Calculations on MgTe2Zn [P-4m2, No. 115] with HSE06 (remark: doubtful: it includes the strain energy of another functional's geometry) yield an energy relative to the composition-weighted average of ZnTe and MgTe in their F-43m forms of 12.05 meV/atom.